GGA-PBEsol gives LiAg2Ga(110) in Fm-3m, no. 225 (6.6-Å-thick slab) a work function of 4.2 eV.

PBE+D3(BJ) gives an isolated sheet of BiSbTe3 in R3m, no. 160 (1 monolayer) a mean distance to the nearest neighbour of 3.051 Å, a height between the outermost atoms of 7.493 Å and a lattice constant a of 4.294 Å.

optB88-vdW gives neutral F_{i} in GaAl3As4 in Amm2, no. 38 (supercell of 32 atoms) a theoretical widest gap near the Fermi level of 1.093 eV and a theoretical gap between filled and empty levels of 0.000 eV. Experimentally, undoped Ga0.25Al0.75As (alloy, F-43m) has a band gap of 2.0 eV (300 K, indirect, Schottky barrier photoresponse).

DFT-LDA predicts that Li4C2P3N in Amm2 has a theoretical band gap of 0.5 eV.

MACE-MPA-0+D3(BJ) (machine-learned potential) predicts that beta-NaFeO2-type lithium indium selenide(010) (17.1-Å-thick slab) has a surface energy of 0.6 J/m2.

GGA-PBEsol gives HfZrO4 in P21/c a mean electronic relative permittivity of 4.939 and a long-wavelength refractive index (mean over directions) of 2.222.

MACE-MPA-0 (machine-learned potential) gives w-boron nitride(11-20) in P63mc, no. 186 (7.7-Å-thick slab) a surface energy of 2.8 J/m2.

GGA-PBEsol gives a neutral Fe vacancy (next to 4 As, 4 Fe and 1 Sb) in Fe4SbAs in P4mm (24-atom cell, from the pure elements) a formation energy of -0.1 eV.

PBE+D3(BJ) gives Ti2Cl3Br3 in Pm, no. 6 (remark: doubtful) a spin polarisation near the Fermi level of 30.30 %.

DFT-LDA predicts that cuprite-type silver(I) oxide(111) (5.4-Å-thick slab) has an electron affinity of 5.1 eV.

optB88-vdW predicts that Mn substituting for Al (site 1 of 2) in InGa3Al2N6 in Cm (25% Mn) has a net spin moment of the cell of 4 μB and a largest spin moment on one atom of 3.588 μB.

HSE03 predicts that thallium bismuth selenide(11-20) in R-3m, no. 166 (8.6-Å-thick slab) has an ionization potential of 5.0 eV.